DFT results

According to r²SCAN, Pt9Si2Sb (P4/mmm, No. 123) has an average net Bader charge per Pt atom of -0.33 e, an average net Bader charge per Si atom of 1.00 e and an average net Bader charge per Sb atom of 1.02 e.

According to r²SCAN, MnFeZn6 (P4/mmm, No. 123) has an average net Bader charge per Mn atom of 0.44 e, an average net Bader charge per Fe atom of 0.12 e and an average net Bader charge per Zn atom of -0.09 e.

According to r²SCAN, MgMnB4 (Pbam) has an average net Bader charge per Mg atom of 1.72 e, an average net Bader charge per Mn atom of 0.72 e and an average net Bader charge per B atom of -0.61 e.

At the r2SCAN+rVV10 level, Sr3TeS2 (P-3m1, No. 164) shows an average net Bader charge per Sr atom of 1.51 e, an average net Bader charge per Te atom of -1.45 e and an average net Bader charge per S atom of -1.54 e.

According to r2SCAN+rVV10, BaSr2SbN (P4/mmm, No. 123) has an average net Bader charge per Ba atom of 1.23 e, an average net Bader charge per Sr atom of 1.38 e, an average net Bader charge per Sb atom of -2.01 e and an average net Bader charge per N atom of -1.98 e.

At the r²SCAN level, Y2Ni4PdAs3 (P-4m2, No. 115) shows an average net Bader charge per Y atom of 1.78 e, an average net Bader charge per Ni atom of -0.21 e, an average net Bader charge per Pd atom of -0.57 e and an average net Bader charge per As atom of -0.72 e.

At the r²SCAN level, Hf2TiB2 (Immm, No. 71) shows an average net Bader charge per Hf atom of 1.25 e, an average net Bader charge per Ti atom of 0.86 e and an average net Bader charge per B atom of -1.68 e.

According to r²SCAN, AgPd2O3 (P-3m1, No. 164) has an average net Bader charge per Ag atom of 0.58 e, an average net Bader charge per Pd atom of 1.01 e and an average net Bader charge per O atom of -0.87 e.